Simulation summary

We ran r2SCAN on the complex formed by Ti replacing Ga and Be replacing Ga in β-gallium sesquioxide and found that its ε(+1/0) − E$_v$ is -0.08 eV and its acceptor ionization energy (0/-1) is 3.53 eV.

When F replacing O in Cd3 O4 Zn1 (Pmn2$_1$) (crystallographic site 2a located at 0, 0.83, 0.14) is calculated with HSE06, the ε(+1/0) − E$_v$ is 1.29 eV and the donor ionization energy (+1/0) is 0.01 eV.